Within r²SCAN, CrB-type YGe is found to have a density of 5.90 g/cm³, an energy above competing phases of -36 meV/atom, a cohesive energy of 4.98 eV/atom and a states at Fermi level of 0.44 per eV per atom.
DyAsTe (space group Pnma) was studied in vdW-DF-cx, where its density equals 8.29 g/cm³ and its energy above competing phases equals -95 meV/atom.
CuSbTe (space group Pmn2₁) was studied in r²SCAN, where its density equals 7.17 g/cm³, its energy above competing phases equals 93 meV/atom, its cohesive energy equals 2.89 eV/atom and its states at Fermi level equals 0.36 per eV per atom.
Li2BeSiS4 (space group Pc) was studied in r2SCAN+rVV10, where its density equals 2.10 g/cm³, its energy above competing phases equals -11 meV/atom and its cohesive energy equals 4.26 eV/atom.
Within r²SCAN, MnPd7 (space group Fm-3m) is found to have a density of 11.13 g/cm³, an energy above competing phases of -1 meV/atom, a cohesive energy of 4.19 eV/atom and a states at Fermi level of 1.10 per eV per atom.
Within r2SCAN+rVV10, CsSn6Te8 (space group P-3) is found to have a density of 5.89 g/cm³, an energy above competing phases of 25 meV/atom, a cohesive energy of 3.14 eV/atom and a states at Fermi level of 0.33 per eV per atom.
In6WO12 (space group R-3) was studied in r²SCAN, where its density equals 7.55 g/cm³, its energy above competing phases equals 7 meV/atom and its cohesive energy equals 4.89 eV/atom.
Within r²SCAN, Ag₂ZnGa (space group Imm2) is found to have a density of 8.97 g/cm³, an energy above competing phases of 30 meV/atom, a cohesive energy of 2.52 eV/atom and a states at Fermi level of 0.25 per eV per atom.
Within r2SCAN+rVV10, La₂CuSb₄ (space group P4̄m2) is found to have a density of 7.12 g/cm³, an energy above competing phases of 6 meV/atom, a cohesive energy of 4.32 eV/atom and a states at Fermi level of 0.35 per eV per atom.
Within r²SCAN, Hf₄Al₃ (space group P6/mmm) is found to have a density of 9.90 g/cm³, an energy above competing phases of -44 meV/atom, a cohesive energy of 5.62 eV/atom and a states at Fermi level of 0.33 per eV per atom. Experiment gives Hf4Al3 (P6/mmm) a density of 9.844 g/cm³ (X-ray).
Within r²SCAN, AgCuCdSiTe₄ (space group I4̄) is found to have a density of 5.75 g/cm³, an energy above competing phases of 10 meV/atom and a cohesive energy of 2.92 eV/atom.
Sr₃Hg₂In₉ (space group Immm) was studied in r²SCAN, where its density equals 7.21 g/cm³, its energy above competing phases equals 20 meV/atom, its cohesive energy equals 2.42 eV/atom and its states at Fermi level equals 0.31 per eV per atom.
Sc₄O (space group I4₁/amd) was studied in r2SCAN+rVV10, where its density equals 3.38 g/cm³, its energy above competing phases equals 76 meV/atom, its cohesive energy equals 5.18 eV/atom and its states at Fermi level equals 0.50 per eV per atom.
Within r2SCAN+U, TlCrTeO₆ (space group P3̄1c) is found to have a density of 7.35 g/cm³ and an energy above competing phases of 0 meV/atom.
Within r2SCAN+rVV10, Ba₃Mo₂O₉ (space group R3̄c) is found to have a density of 6.14 g/cm³, an energy above competing phases of -5 meV/atom and a cohesive energy of 6.02 eV/atom.
Within r2SCAN+rVV10, Sn2As2Te5 (space group P-3m1) is found to have a density of 6.42 g/cm³, an energy above competing phases of 34 meV/atom and a cohesive energy of 2.94 eV/atom.
Ca₂LaBiO₆ (space group Pc) (spin polarization neglected) was studied in r2SCAN+rVV10, where its density equals 5.96 g/cm³ and its cohesive energy equals 5.49 eV/atom.
WZ InP was studied in r2SCAN+rVV10, where its density equals 4.75 g/cm³, its energy above competing phases equals -247 meV/atom and its cohesive energy equals 3.44 eV/atom. When InP (F-43m) is measured, the density is 4.787 g/cm³ (300 K) and the cohesive energy is 155.7 kcal/mol, or 3.376 eV per atom (298 K).
Sc₂TeI₂ (space group R3̄m) was studied in r2SCAN+D4, where its density equals 5.09 g/cm³, its energy above competing phases equals 13 meV/atom and its states at Fermi level equals 0.52 per eV per atom.
Within r²SCAN, Ca₂SnGe₂ (space group P4/mbm) is found to have a density of 4.66 g/cm³, an energy above competing phases of 17 meV/atom, a cohesive energy of 3.65 eV/atom and a states at Fermi level of 0.39 per eV per atom.
HfBi (space group Cmcm) was studied in vdW-DF3-opt2, where its density equals 13.20 g/cm³, its energy above competing phases equals -4 meV/atom and its states at Fermi level equals 0.52 per eV per atom.
Within r²SCAN, CrNi₉Al₂ (space group P4/mmm) is found to have a density of 8.03 g/cm³, an energy above competing phases of 4 meV/atom, a cohesive energy of 4.66 eV/atom and a states at Fermi level of 0.74 per eV per atom.
Within r²SCAN, Sc₇BCl₁₂ (space group R3) (spin polarization neglected) is found to have a density of 2.85 g/cm³, a cohesive energy of 4.63 eV/atom and a states at Fermi level of 0.558 per eV per atom.
AgCuHgGeTe₄ (space group I4̄) was studied in r²SCAN, where its density equals 6.52 g/cm³, its energy above competing phases equals 2 meV/atom and its cohesive energy equals 2.66 eV/atom.
CaPtZn₂ (space group Pnma) was studied in r²SCAN, where its density equals 7.99 g/cm³, its energy above competing phases equals 2 meV/atom, its cohesive energy equals 3.36 eV/atom and its states at Fermi level equals 0.443 per eV per atom.
TbMnSi (space group P4/nmm) was studied in r²SCAN, where its density equals 6.91 g/cm³, its energy above competing phases equals -14 meV/atom and its states at Fermi level equals 0.41 per eV per atom.
Within r2SCAN+rVV10, MgAl₂Te₄ (space group I4̄) is found to have a density of 4.32 g/cm³, an energy above competing phases of -18 meV/atom and a cohesive energy of 3.43 eV/atom.
Mg₅SbI₄ (space group I4/m) was studied in r2SCAN+rVV10, where its density equals 4.18 g/cm³, its energy above competing phases equals 380 meV/atom, its cohesive energy equals 2.25 eV/atom and its states at Fermi level equals 0.40 per eV per atom.
Within r2SCAN+rVV10, Nb3P2 (space group P4/m) is found to have a density of 7.16 g/cm³, an energy above competing phases of 48 meV/atom, a cohesive energy of 6.46 eV/atom and a states at Fermi level of 0.49 per eV per atom.
Within r2SCAN+rVV10, TbOF (space group P21/c) is found to have a density of 7.54 g/cm³ and an energy above competing phases of 26 meV/atom. When TbOF (phase not stated) is measured, the density is 7.89 g/cm³.
Within r²SCAN, Ba₂GaGe (space group Amm2) is found to have a density of 5.05 g/cm³, an energy above competing phases of 33 meV/atom, a cohesive energy of 3.31 eV/atom and a states at Fermi level of 0.40 per eV per atom.
Fe₁₃Co₃ (space group Pm3̄m) was studied in r²SCAN, where its density equals 8.17 g/cm³, its energy above competing phases equals 11 meV/atom, its cohesive energy equals 4.77 eV/atom and its states at Fermi level equals 0.43 per eV per atom.